Simulation summary

Hf2Ti4C3P3 [C2/c] by r²SCAN -> mean Bader atomic volume of hafnium 11.7 Å³, mean Bader atomic volume of titanium 8.9 Å³, mean Bader atomic volume of carbon 14.2 Å³, mean Bader atomic volume of phosphorus 20.1 Å³
CaMg3Zn8 [P3m1] by r²SCAN -> bare Drude plasma energy 4.79 eV, lowest unscreened intraband plasma energy over electric-field directions 4.55 eV, lowest plasmon energy 11.98 eV, Q_LSP (−ε′/ε″) at 633 nm 0.72, total solar absorptance of an opaque surface 25 %, luminous transmittance of a 10 nm thick film 14 %